First-principles data

* reaction Cu(hfac)(vtms)(g) + 1/2 HCOOH(g) → Cu(s) + Hhfac(g) + vtms(g) + 1/2 CO2(g), Hhfac: hexafluoroacetylacetone (enol), hfac: hexafluoroacetylacetonate, vtms: vinyltrimethylsilane, SiC5H12: ωB97M-V with measured sublimation enthalpies (remark: this method missed its lab check) enthalpy of reaction at 298 K -0.06 eV
* indium gallium oxide (amorphous, 1 In per 2 Ga), O atom (bonded to 1 In and 2 Ga at 1.82 to 2.03 Å), melt-quench model no. 8, without defects: r²SCAN (remark: such values missed their lab check; a learned potential made the glass) oxygen-17 quadrupolar coupling C_Q 5.43 MHz, η (EFG) 0.04
* Ti_1 on clean RuAl(110): r2SCAN+rVV10 (remark: this method missed its lab check on metal adatoms; the slab's magnetism may be an artefact) adsorption energy relative to the free atom (negative = bound) -5.601 eV
* gaseous Cr(CO)4(NH3), name: amminetetracarbonylchromium: ωB97M-V without VV10//ωB97X-D3(BJ) (remark: not checked against measurements) isotropic static electronic polarizability 16.1 Å3
* Ti₂N (P4₂/mnm, #136), diffusion of interstitial He, at the highest-energy transition state for diffusion along [001], He coordinated by 4 Ti and 1 N: r²SCAN lower local-mode energy ħω_⊥ of helium transverse to the path (frozen host) 44 meV, upper local-mode energy ħω_⊥ of helium transverse to the path (frozen host) 71 meV
* Ti-doped rutile GeO₂ (P42/mnm) with 4.17% of the Ge sites substituted (1.5×10²¹ cm⁻³), neutral dopants arranged periodically, fixed undoped r2SCAN cell, without spin-orbit interaction: HSE06 on r2SCAN geometries (remark: not checked against measurements) impurity scattering potential for electrons (rms matrix element times cell volume) at q = 0.73 Å⁻¹ and 1.54 eV from the conduction band edge 50 eV Å³
* Ag(001)/P4mm-KNbO₃(001)/Ag(001) junction in short circuit, 17 cation planes thick, ending in NbO2, fcc Ag strained to fit the film, started as one domain, polarity named as it started, planes counted from the interface that the polarization points away from: r2SCAN+rVV10 (remark: not checked against measurements; the film split into two opposed domains, so its polarization and field are only means) out-of-plane polar displacement of cations relative to anions in cation layer 13 -0.12 Å, out-of-plane polar displacement of cations relative to anions in cation layer 14 -0.10 Å, out-of-plane polar displacement of cations relative to anions in cation layer 15 -0.19 Å, out-of-plane polar displacement of cations relative to anions in cation layer 16 -0.14 Å, out-of-plane polar displacement of cations relative to anions in cation layer 17 -0.23 Å
* Ti₂CN (I4₁/amd, #141), diffusion of interstitial F, F kicks out a host N in its rest configuration, highest-energy saddle point for 3D diffusion, 3×Ti, 2×N and 2×C around F, displaced host N: r²SCAN lower local-mode energy ħω_⊥ of fluorine transverse to the path (frozen host) 58 meV, upper local-mode energy ħω_⊥ of fluorine transverse to the path (frozen host) 62 meV
* Ta monomer on monolayer WS₂: r2SCAN+rVV10 (remark: this method missed its lab check on metal adatoms; one such structure, met by chance) Ead from the free atom, after surface incorporation or rearrangement -4.930 eV
* the aqueous cleavage of the W-O bond of WO2(OH)-OWO2OH (a cluster model of WO3) by water, 3 further explicit waters, in pure water, hydrolysis: ωB97M-V/SMD//B3LYP-D4 (remark: this method missed its lab check; includes the metal's uptake of water; the metal may hold too few waters; forms with a further bridge, which can be much lower, were left out) electronic complexation energy (reactant complex minus separated reactants) -113.9 kJ/mol, relative electronic energy of the W–O cleavage transition state (separated reactants as zero) -78.6 kJ/mol, ΔE_elec of the product complex vs. separated reactants -79.4 kJ/mol
* (10-10) surface of β-Si₃N₄ terminated by NH₂ (4.5 nm⁻²) and NH (4.5 nm⁻²), etch step (*N)SiF3 + HF(g) → *NH + SiF4(g) (HF breaking the last Si-N back bond; once the site has reacted with 2 HF; the site also has a dative bond to *NH2), 1.32 nm² supercell: HSE06-D3(BJ)//r2SCAN+rVV10 with a CCSD(T) cluster correction (remark: not checked against measurements) adsorption energy of the pre-reaction complex (negative if exothermic) -0.75 eV, reaction energy ΔEr (free reactants → free products) -0.44 eV, reaction energy before product desorption (relative to isolated reactants) -1.35 eV, desorption energy E_des of the volatile product 0.91 eV
* amorphous Ru₄₆W₂₈N₂₆ with one added La atom, inserted into the largest voids, then relaxed, average over sites: r²SCAN (remark: not checked against measurements; a learned potential made the glass; an estimate, as the glass settled further at some sites) E_sol vs. bulk La -2.16 eV
* α-cristobalite SiO₂(101) surface with 4.9 single silanol groups per nm², band of the bend of OH bonded to Hf (mixed with the motion of the slab's own bonds; torsion of OH bonded to Si; one mode per cell) at the reacting site before the step Hf-O-H* + ZnEt2 → Hf-O-ZnEt* + C2H6 (earlier: HfCl4 binds at O-H and loses Cl as HCl, then H2O replaces the grafted group's Cl with OH, releasing HCl (three times)), 1.6 nm² supercell: rev-vdW-DF2 (remark: such values missed their lab check in r2SCAN+rVV10; less sure, as it couples to atoms that were held) ν̃_harm 637 cm^-1
* clean (110) surface of rutile-phase GeO₂ following HF adsorption to a coverage of 5.6 molecules/nm², removal of one surface atom as GeF4(g), surface unit cell of 1.07 nm²: RPBE//r2SCAN+rVV10 (remark: not checked against measurements; an upper bound; sensitive to the slab's thickness) E_rem, lowest value among the sites found, any ligands sourced from the surface 1.94 eV
* bixbyite In2O3 (Ia-3), Cd on In's site, charge 0, spin 1/2, on the In site with 6 O at a mean 2.19 Å, about C2 symmetry, nucleus: O with 1 Cd at 2.14 Å and 3 In at 2.19 to 2.24 Å, with the most spin, mean of 2 alike: HSE06 smallest-magnitude principal value of the ¹⁷O hyperfine tensor 11.4 MHz, ¹⁷O HFC principal value Aii (second largest in magnitude) 11.8 MHz, oxygen-17 hyperfine interaction tensor eigenvalue farthest from zero -112 MHz, core-polarisation term of the isotropic ¹⁷O HFCC 36.4 MHz
* the reactant complex of the gas-phase protolysis Al(NH2)2F + NH3 → Al(NH2)3 + HF, singlet: ωB97X-D3(BJ) Al–F distance (bond broken in the reaction) 1.69 Å, Al–F Mayer BO (bond cleaved in the reaction) 1.02, H–N distance (bond broken in the reaction) 1.02 Å, H–N Mayer BO (bond cleaved in the reaction) 0.96, r_Al–N (bond formed during the reaction) 2.04 Å, Mayer bond order (MBO) of the Al–N bond created during the reaction 0.53